formula & symmetry & case & theory & E$_{surf}$ [J/m²] \\
\hline
Ga2AlB2P5 & Cm & (010) surface, 7.1 Å film & PET-OMAD-S+D3(BJ) (machine-learned potential) & 1.35 \\